First-principles data

transition-state theory on optB88-vdW//r2SCAN+rVV10 gives the reaction Si-H* + Hf(MeCp)2Me(OMe) → Si-OMe* + HfH(MeCp)2Me (Hf(MeCp)2Me(OMe) = methoxo(methyl)bis(methylcyclopentadienyl)hafnium) on (101) surface of α-cristobalite SiO2 with 4.9 Si–H bonds per nm² (1.63 nm² supercell, gas pressure 10 Pa) (remark: not checked against measurements) a decadic logarithm of the rate constant for release of the gaseous product from the surface in s⁻¹ at 250 °C of 12.4.